Simulation summary

Task: estimate the r2SCAN meta-GGA result for half-Heusler NbRuSb (F-43m) (-2.4% biaxial strain in the (001) plane).
Answer: volume 19 Å³/atom

Q: What does r2SCAN meta-GGA give for Ta$_5$Pd$_2$ (I4/mmm) (biaxially strained by +2.4% in the (001) plane)?
A: The volume is 17 Å³/atom.